Calculated properties

Compound	Symmetry	Method	Reflectance (450 nm) [%]	Reflectance (550 nm) [%]	Reflectance (633 nm) [%]	Reflectance (650 nm) [%]
Sr₂In₃Ge	#8	r2SCAN meta-GGA	57	58	54	52
Ca₂InGa	#123	r2SCAN meta-GGA	54	62	70	70
Zr₂AgAl	#139	r2SCAN meta-GGA	46	46	46	46
Fe₄Pt₅Cu	#123	r2SCAN meta-GGA	60	61	59	59
Sc₅Rh₂Ga₅	#71	r2SCAN meta-GGA	51	51	50	50
HgBiAs	#63	r2SCAN+rVV10	79	81	83	83
Ga₂SnBi₂	#127	r2SCAN+rVV10	79	80	81	81
TaMoTe₄	#31	r2SCAN+rVV10	39	37	39	39
Sr₂ErReO₆	#225	r2SCAN meta-GGA	13	11	9	9
YPtGa3	I4mm	r2SCAN meta-GGA	52	59	59	59
Au₂AgIn	#225	r2SCAN meta-GGA	74	68	68	69
Cs₂LiTlBi₂	#72	r2SCAN+rVV10	32	33	34	35
NpFe	#227	r2SCAN meta-GGA	62	69	67	66
Ra₂AmWO₆	#225	r2SCAN+U	10	5	1	0.0
Ca₃PdIn₃Si₂	#189	r2SCAN meta-GGA	53	58	55	53
Ag5Se	Cmmm	r2SCAN meta-GGA	48	52	56	55
Mg₃TiPt₁₂	#123	r2SCAN meta-GGA	64	66	67	67
Zr6PtAs2	P-62m	r2SCAN meta-GGA	52	57	57	58
MgRh₂Al₃	#63	r2SCAN meta-GGA	29	50	55	57
CaLa₄Ag₅	#123	r2SCAN meta-GGA	44	52	52	53
Mg₄ZnIn₇	#164	r2SCAN meta-GGA	86	85	84	84
SrY4Se5	C2/m	r2SCAN+rVV10	8	46	67	70
ThCr2Si2-type PrNi₂As₂	-	r2SCAN meta-GGA	40	46	56	57
K₂Pd₃Tl	#166	r2SCAN meta-GGA	51	49	49	50
ScMgNi₂	#123	r2SCAN meta-GGA	41	41	54	56
Y3Rh7Pd2	R-3m	r2SCAN meta-GGA	58	64	66	66
La8P3SeS4	R-3m	r2SCAN+rVV10	25	15	6	5
cuprostibite (Cu₂Sb)	-	r2SCAN meta-GGA	58	52	41	43
Y₄CNS₂	#164	r2SCAN meta-GGA	29	28	26	26
ScTaN₂	#194	r2SCAN meta-GGA	55	49	46	45
Sr₂Zn₅Al₃	#115	r2SCAN meta-GGA	59	57	62	63
ZrTiN	#12	r2SCAN meta-GGA	44	48	49	49